Crystal	Symmetry	Theory	Remark	Difference between the lowest direct and fundamental band gaps (E_dir − Eg) in DD-r2SCANH [eV]
TlBa2NbO6	C2/m, monoclinic	DD-r²SCANH with spin-orbit coupling	-	0.28
LaCdSbO	P4/nmm	DD-r²SCANH with spin-orbit coupling	-	0.12
NaScSe2	R-3m, rhombohedral	DD-r²SCANH with spin-orbit coupling	-	0.77
K3VO4	P2_13, cubic	DD-r²SCANH	-	0.00
Er3Au3Sb4	I-43d, cubic	DD-r²SCANH	4f levels left out	0.15
scheelite-type RbReO4	-	DD-r²SCANH with spin-orbit coupling	-	0.00
LiCaN	Pnma, orthorhombic	DD-r²SCANH	-	0.00
Rb2CuTaS4	Fddd, orthorhombic	DD-r²SCANH with spin-orbit coupling	-	0.18
NaGe2N3	Cm, monoclinic	DD-r²SCANH with spin-orbit coupling	-	0.03
CsAgCl2	I-42d	DD-r²SCANH with spin-orbit coupling	-	0.00
CsP3O8	P1, triclinic	DD-r²SCANH with spin-orbit coupling	-	0.07
MgZnBe2Se4	I-4, tetragonal	DD-r²SCANH with spin-orbit coupling	-	0.00
KAlICl3	P2_1/c, monoclinic	DD-r²SCANH with spin-orbit coupling	-	0.02
RbPO3	Cc, monoclinic	DD-r²SCANH with spin-orbit coupling	-	0.02
KLiTe	P4/nmm, tetragonal	DD-r²SCANH with spin-orbit coupling	-	0.00
YAcNb2O8	I-4, tetragonal	DD-r²SCANH with spin-orbit coupling	-	0.17
BaBeSiO4	Cm	DD-r²SCANH with spin-orbit coupling	-	0.05
RaBaF4	R-3m, rhombohedral	DD-r²SCANH with spin-orbit coupling	-	0.27
Cs2TiSb2S6	P-3	DD-r²SCANH with spin-orbit coupling	-	0.09
Te2SO7	Pmn2_1, orthorhombic	DD-r²SCANH with spin-orbit coupling	-	0.07
merwinite (Ca3MgSi2O8)	-	DD-r²SCANH	-	0.06
TiGe2O6	Pbcn, orthorhombic	DD-r²SCANH with spin-orbit coupling	-	0.23
KScSi2O5(OH)2	P2_1, monoclinic	DD-r²SCANH	-	0.06
Rb2AgIrF6	Fm-3m	DD-r²SCANH with spin-orbit coupling	-	0.00